Simulation summary

Q: What does evGW0 give for Tl4Nb2S11 (space group P-1) (lattice parameters and atomic positions from r2SCAN+rVV10)?
A: The calculated minimum direct band gap is 2.28 eV.

Q: What does HSEsol give for CeWO4Cl (space group Pc)?
A: The calculated minimum direct band gap is 2.61 eV.

Task: estimate the B3LYP result for BaAl4Se7 (space group Pc) (on the r2SCAN+rVV10 structure).
Answer: calculated minimum direct band gap 3.84 eV

Task: estimate the LAK result for Sr2Si5N8 (space group Pmn2_1).
Answer: calculated minimum direct band gap 3.77 eV
When it is measured, the optical gap is 4.4 eV (approximate, reflection spectrum).